Simulation summary

Task: estimate the HSE06 hybrid DFT result for N on O's site near the interface of amorphous Al2O3 on amorphous InGaZnO4 (2.6 Å into the amorphous Al2O3 from interface 2, at a site bonded to 2 Al) (remark: one site in one model; includes a wider rearrangement of the stack; not converged with the cell's size; an unsure charge correction; its depth differs with its charge; this method missed its lab check).
Answer: transition level above valence band of amorphous Al2O3 (+4/+1) 1.35 eV and transition level below conduction band of amorphous Al2O3 (+4/+1) 4.09 eV

Task: estimate the rev-vdW-DF2 result for the band of the antisymmetric C-H stretch of CH3 bonded to C (mixed with the symmetric C-H stretch of CH2 bonded to C and Ir; 2 modes per cell) at the reacting site before the step Et* + H* → C2H6 (earlier: C2H6 dissociates at a bond to H) on clean Ir(111) surface (1.0 nm² cell) (remark: not checked against measurements).
Answer: infrared intensity (per cell, field normal to the surface) 9.9 km/mol